First-principles data

crystal & symmetry & case & method & remark & result \\
\hline
PdZrMoSe6 & Cm & neutral vacancy on the selenium sublattice (V_Se) (site 4 of 6), supercell size: 27 atoms & rVV10 & - & density of states within about 0.4 eV of the Fermi level 0.370 states/eV per atom \\
W4Mo5 & I4/mmm & - & PET-OMAD-S (machine-learned potential) & - & elastic constant C44 97.17 GPa; Poisson's ratio (Hill average) 0.330 \\
Ta5V3Mo4Os4 & P-43m & - & SevenNet-l3i5 (machine-learned potential) & - & shear modulus (Hill average) 45.29 GPa; Young's modulus (Hill average) 127.7 GPa; highest zone-centre vibration of the computed cell 234.3 cm⁻¹; energy of mixing from Ta2MoOs and V2MoOs in the Fm-3m structure -7.951 meV/atom; Poisson's ratio (Hill average) 0.410; longitudinal speed of sound in a polycrystal 4.510 km/s \\
CsTlCl2 & R3m & substitutional cadmium impurity at the thallium site (Cd_Tl), with 14.3% cadmium & DD-r2SCANH & - & theoretical gap between filled and empty levels 2.965 eV; net spin moment of the cell 1 μB; largest spin moment on one atom 0.372 μB \\
Ti4WAl2C3 & R3m & neutral vacancy on the titanium sublattice (V_Ti) (site 4 of 4), supercell size: 40 atoms & HISS & - & density of states within about 0.4 eV of the Fermi level 0.272 states/eV per atom \\
ordered Cs0.5Rb0.5Li2Sb & Pmm2 & neutral native rubidium interstitial (Rb_i), supercell size: 32 atoms & r2SCAN+D3(BJ)-ATM & - & theoretical widest gap near the Fermi level 1.105 eV; theoretical gap between filled and empty levels 0.000 eV \\
CaLa9Y2 & P4/mmm & neutral La vacancy (site 4 of 4), 24-atom cell & TM & - & density of states within about 0.4 eV of the Fermi level 1.577 states/eV per atom \\
YAgAl4Ge2(11-20) surface & R-3m & film thickness 10.5 Å & HISS & - & work function 4.37 eV \\
MgPt5P & P4/mmm & substitutional lead impurity at the magnesium site (Pb_Mg), site fraction 1/4 & SCAN & doubtful: it includes the strain energy of another functional's geometry & substitution energy 3.05 eV \\
AsP & P2_1/m & - & r2SCAN+D4 & - & energy of formation 0.05 eV/atom \\
YSi2 & P6/mmm & substitutional ruthenium impurity at the silicon site (Ru_Si), site fraction 1/16 & v2-sregTM & - & density of states within about 0.4 eV of the Fermi level 0.418 states/eV per atom \\
TaW3Mo2N6 & P3m1 & Cr substituting for Mo (site 1 of 2), 25% Cr & DFT-HSE06 & - & density of states within about 0.4 eV of the Fermi level 0.472 states/eV per atom; spin polarisation near the Fermi level 3.67 %; net spin moment of the cell 2.549 μB \\